DFT results

crystal & symmetry & method & remark & result \\
\hline
BaFe4Sb12 & Im-3 & DFT (r2SCAN) & - & DOS near E$_F$ (about ±0.4 eV) 0.384 states/eV per atom; spin polarisation in the vicinity of the Fermi level -86.51 %; maximum site-projected spin moment 0.761 μB \\
ordered Sc$_{0.5}$In$_{0.5}$N & R$\bar{3}$m & DFT-PBEsol & - & one-third of the trace of the high-frequency dielectric tensor 9.328; n$_{avg}$ (long-wavelength limit, mean over directions) 3.054; refractive index difference n$_e$ − n$_o$ -0.070 \\
B2 RuAl & - & SevenNet-l3i5 (machine-learned potential) & without LO-TO splitting & top zone-centre optical mode 237 cm⁻¹ \\
HfZrNb3N5 & Imm2 & PET-OMat-S (machine-learned potential) & - & formation energy -1.30 eV per atom \\